According to PBEsol, LaLuAl2O6 (I-42m) (ε_[110] = -1%, uniaxial) has a hole conductivity effective mass (directional harmonic mean) of 1.015 m0.
At the revPBE level, Ta2O5 (Pmmn) ([001] axis strained by +1.5%, remaining dimensions unchanged) shows a hole conductivity effective mass (directional harmonic mean) of 2.268 m0.
At the revPBE level, KCO2 (Pbam) (+3% [010]/[001] shear strain) (remark: doubtful) shows a hole conductivity effective mass (directional harmonic mean) of 3.237 m0.
According to PBE+D3(BJ), HgSiO3 (C2/m) (remark: doubtful) has a hole conductivity effective mass (directional harmonic mean) of 2.134 m0.
According to r2SCAN+D3(BJ), ordered In0.25Sc0.75N (P-6m2) (+2.25% [11-20]/[0001] shear strain) has a hole conductivity effective mass (directional harmonic mean) of 0.340 m0, an E_strain of 2.602 meV/atom and a τ of 2.726 GPa.
At the PBEsol level, AuCuIn2O4 (C2/m) (ε_[100] = -0.8%, uniaxial) (remark: doubtful: the gap is so narrow that the bands may be inverted) shows a hole conductivity effective mass (directional harmonic mean) of 1.056 m0.
At the GLLB-SC level, ordered Ga1.5Al0.5O3 (Cm) (remark: doubtful) shows a hole conductivity effective mass (directional harmonic mean) of 3.992 m0.
At the revPBE level, NiAs-type MgTe (P6_3/mmc) shows a hole conductivity effective mass (directional harmonic mean) of 0.287 m0.
At the RPBE level, AgLiTa2O6 (Cmmm) (external pressure of 6 GPa) shows a hole conductivity effective mass (directional harmonic mean) of 0.839 m0.
At the PBEsol level, Ga5AlP6 (C222) (-2.4% equibiaxial strain in (001)) shows a hole conductivity effective mass (directional harmonic mean) of 0.236 m0, an E_strain of 10.56 meV/atom and an average in-plane stress (tensile positive) of -3.593 GPa.
According to PBE, ordered CdSe0.5S0.5 (P-4m2) (ε_[100] = +1%, uniaxial) has a hole conductivity effective mass (directional harmonic mean) of 0.222 m0.
At the PBEsol level, KInP2O7 (C2) (remark: doubtful) shows a hole conductivity effective mass (directional harmonic mean) of 4.896 m0.
According to PBE+D3, sinoite (Si2N2O) (+2% equibiaxial strain in (100)) has a hole conductivity effective mass (directional harmonic mean) of 2.272 m0.
At the PBEsol level, GaAlO3 (R3c) shows a hole conductivity effective mass (directional harmonic mean) of 1.490 m0.
At the PBEsol level, Na2Be3S4 (P-6m2) (-1.2% equibiaxial strain in (0001)) (remark: doubtful) shows a hole conductivity effective mass (directional harmonic mean) of 0.693 m0.
At the r2SCAN level, KSrCO3F (P-6m2) (remark: doubtful) shows a hole conductivity effective mass (directional harmonic mean) of 1.988 m0.
According to optB88-vdW, ordered Hf0.25Ti0.75O2 (Cmmm) (+3% equibiaxial strain in (100)) has a hole conductivity effective mass (directional harmonic mean) of 2.362 m0.
At the r2SCAN level, erniggliite (Tl2As2SnS6) (+1.2% equibiaxial strain in (0001)) (remark: doubtful) shows a hole conductivity effective mass (directional harmonic mean) of 1.659 m0.
At the PBEsol level, B3 ZnO (+1.5% equibiaxial strain in (111)) shows a hole conductivity effective mass (directional harmonic mean) of 0.354 m0, an E_strain of 3.785 meV/atom and an average in-plane stress (tensile positive) of 3.586 GPa. Measurements on unstrained ZnO (P63mc) find a hole mass of 0.59 m_e (overall value).
At the r2SCAN level, Zr2As3NS12 (Pm) (remark: doubtful) shows a hole conductivity effective mass (directional harmonic mean) of 0.976 m0.
According to SCC-DFTB (tight binding), Si (I-43m) (at 0.5 GPa) has a hole conductivity effective mass (directional harmonic mean) of 1.410 m0. In experiments on Si (diamond, Fd-3m) at ambient pressure, the hole mass is 0.52 m_e (300 K).
At the r2SCAN level, cubic double perovskite MgSr2TeO6 (Fm-3m) (remark: doubtful) shows a hole conductivity effective mass (directional harmonic mean) of 1.131 m0.
According to WC+SOC, PbF2 (Fm-3m) (remark: doubtful) has a hole conductivity effective mass (directional harmonic mean) of 5.842 m0.
According to RPBE+D3, KSrBr3 (P4/mbm) (remark: doubtful) has a hole conductivity effective mass (directional harmonic mean) of 1.582 m0.
At the PBE level, KLaTi2O6 (Amm2) (remark: doubtful) shows a hole conductivity effective mass (directional harmonic mean) of 1.287 m0.
According to PBEsol+D3(BJ), Ga2AlAs3 (P3m1) (+2.4% biaxial strain in the (0001) plane, other dimensions held) has a hole conductivity effective mass (directional harmonic mean) of 0.161 m0.
According to r2SCAN, LuScTa2O8 (Cm) (-3% uniaxial strain along [100]) (remark: doubtful) has a hole conductivity effective mass (directional harmonic mean) of 6.035 m0.
According to PBEsol, LaPb2TaO6 (C2/m) has a hole conductivity effective mass (directional harmonic mean) of 0.822 m0.
According to PBE, SrZrO3 (Pm-3m) (using the SrTiO3 cell parameters) has a hole conductivity effective mass (directional harmonic mean) of 0.575 m0.
At the rev-vdW-DF2 level, laurite (RuS2) (external pressure of 9 GPa) shows a hole conductivity effective mass (directional harmonic mean) of 0.910 m0.
According to PBE, C40 CrSi2 has a hole conductivity effective mass (directional harmonic mean) of 1.107 m0. In the lab, it shows a hole mass of 5 m_e (C40, density-of-states, approximate).
According to PBEsol, tetragonal perovskite KNbO3 (ε_[110] = -2.25%, uniaxial) (remark: doubtful: two programs disagree under PBEsol) has a hole conductivity effective mass (directional harmonic mean) of 1.489 m0.